Calculated properties

Task: estimate the DFT-r2SCAN result for N at the grain boundary of a Σ7 (321)[-111] symmetric tilt bicrystal of fcc Rh (interstitially segregated, 3.7 solute atoms per square nanometre).
Answer: nearest-neighbor N-Rh distance (shortest) 1.93 Å, Bader charge on the nitrogen solute -0.85 e and extra boundary-normal displacement of the grains compared with the clean boundary (positive = expansion) 0.25 Å